Simulation summary

According to mBEEF, the (11-20) surface of ZnGa4As4S (space group R3m) (7.9 Å film) (remark: doubtful: it includes the strain energy of another functional's geometry) has a surface energy of 0.61 J/m².

At the r2SCAN+SOC level, the (110) surface of Zr2NbBi (space group P4/mmm) (12.9 Å film) shows a density of states within about 0.2 eV of the Fermi level of 0.732 states/eV per atom.

At the HSEsol level, M-YTaO$_4$(110) surface (film thickness 14.2 Å) shows an electron affinity of 0.96 eV.

According to GGA-PBEsol, monoclinic GeO$_2$(001) surface (film thickness 9.6 Å) has a surface energy of 1.29 J/m².

At the GGA-PBEsol level, HfPdAu$_2$(001) surface (space group Pmmn, no. 59) (film thickness 10.0 Å) shows a surface energy of 1.54 J/m².

According to r2SCAN+SOC, a Li$_{\mathrm{Mg}}$ center in MgScZnIn (space group F$\bar{4}$3m, no. 216) (1-in-8 replacement) has a substitution energy of -0.44 eV.

According to LDA, CmPd$_3$(111) surface (space group Pm$\bar{3}$m, no. 221) (film thickness 7.1 Å) (remark: not the ground state) has a work function of 4.35 eV.

At the r²SCAN level, SrCa$_2$MgAu$_4$(10$\bar{1}$0) surface (space group R$\bar{3}$m, no. 166) (film thickness 4.3 Å) shows a work function of 2.57 eV.

According to r²SCAN, a Si$_{\mathrm{P}}$ center in a sheet of GeP (1-in-18 replacement) has a calculated widest gap near the Fermi level of 0.604 eV and a calculated gap between filled and empty levels of 0.604 eV.

At the r²SCAN level, RbAlSbH (space group R3m, no. 160) shows an energy of formation of -0.46 eV per atom.

At the r²SCAN level, Ti$_2$CrZn(110) surface (space group P4/mmm, no. 123) (film thickness 4.3 Å) shows a surface energy of 2.13 J/m².

According to HSE, a (10-10) film of Mn$_3$Ga (approx. thickness 9 Å, Al instead of the outermost Ga) has a net moment of 2.70 μB per atom.

According to HSE, SrMg$_2$Rh$_2$ (space group I4/mmm, no. 139) has an elastic constant C33 of 111.5 GPa, an elastic constant C44 of 30.05 GPa and a Poisson's ratio (Hill average) of 0.319.

At the GGA-PBEsol level, Yb$_3$Co(100) surface (space group Pnma, no. 62) (film thickness 3.6 Å) shows a net moment of 0.18 μB per atom.

According to HSE, a neutral V$_{\mathrm{Se}}$ center (site 1 of 6) in Cd$_5$Hg$_3$Se$_6$Te$_2$ (space group P1, no. 1) (32-atom supercell, elemental reference states) (remark: doubtful: it includes the strain energy of another functional's geometry) has a defect formation energy of 1.98 eV.

According to r²SCAN, TaCo$_2$B$_4$(001) surface (space group Immm, no. 71) (film thickness 12.4 Å) has a surface energy of 2.79 J/m².

At the r2SCAN+SOC level, Pb$_4$S$_3$Se (space group Cmmm, no. 65) shows a calculated gap between filled and empty levels of 0.083 eV.

According to r2SCAN+SOC, CsRb$_2$LaF$_6$(010) surface (space group C2/m, no. 12) (film thickness 10.5 Å) (remark: doubtful: it includes the strain energy of another functional's geometry) has a surface energy of 0.24 J/m².

At the r²SCAN level, Cu$_6$SnO$_8$ (space group Fm$\bar{3}$m, no. 225) shows a lattice constant a of 9.132 Å.

According to r2SCAN+SOC, the (001) surface of WIr8 (space group I4/mmm) (3.8 Å film) (remark: doubtful) has a density of states within about 0.2 eV of the Fermi level of 1.517 states/eV per atom.

According to LDA, Sc$_4$SbTe$_3$(100) surface (space group I4/mmm, no. 139) (film thickness 5.8 Å) (remark: doubtful) has a density of states within about 0.2 eV of the Fermi level of 0.710 states/eV per atom.

At the GGA-PBEsol level, Na4CuAgCl6 (space group Cmmm) shows a shear modulus (Hill average) of 13.88 GPa, a Young's modulus (Hill average) of 36.17 GPa, a highest zone-centre vibration of the computed cell of 250.0 cm⁻¹, a Poisson's ratio (Hill average) of 0.303, a longitudinal speed of sound in a polycrystal of 3.910 km/s and a transverse speed of sound in a polycrystal of 2.079 km/s.

According to GGA-PBEsol, Ta$_3$VW$_4$(110) surface (space group P4/mmm, no. 123) (film thickness 6.7 Å) has a calculated band gap of 0.00 eV.

According to HSE, a neutral Pt vacancy (5-fold site) in Y2MnPt3Al4 (space group P-4m2) (30-atom cell) has a density of states within about 0.4 eV of the Fermi level of 0.467 states/eV per atom, a spin polarisation near the Fermi level of -2.66 %, a net spin moment of the cell of 10.94 μB and a largest spin moment on one atom of 4.139 μB.